DFT results

CdCSe3 (R-3c) / mBJ / effective mass of electrons: 0.45 m0
zinc-blende AlAs (F-43m), -3.6% uniaxial strain along [110] / PBEsol+D3 / effective mass of electrons: 0.31 m0 [observed: unstrained AlAs (zincblende, F-43m): electron mass = 0.35 m_e (300 K)]
GeSi3 (P3m1), ε_[0001] = -0.5%, uniaxial / PBE / effective mass of electrons: 0.29 m0
wurtzite AlN (P63mc), -1% biaxial strain in the (0001) plane / PBEsol+D3 / effective mass of electrons: 0.31 m0